Simulation summary

When Co diffusion along the (21-31) twin boundary in hcp Ru is calculated with RPBE (remark: the same calculation in r2SCAN missed its lab check), the segregation energy referenced to the solute's lowest-energy site in bulk Ru (negative values favor segregation) is -0.42 eV. When one impact of a neutral 25 eV Ne atom on rearranged form of bare β-Si3N4(0001) (incident along the normal, aimed at a point 0.1 Å from the highest Si atom, on a line that passes 0.10 Å from Si 0.6 Å below the top and 1.66 Å from N at the top, slab at 0 K, depths below the host's highest atom, negative above it) is calculated with r²SCAN molecular dynamics (remark: one trajectory, not a mean), the kinetic energy (KE) of the bombarding particle after 35.7 fs is 4.67 eV, the kinetic energy (KE) of the bombarding particle after 45.1 fs is 4.90 eV and the kinetic energy (KE) of the bombarding particle after 54.4 fs is 4.91 eV.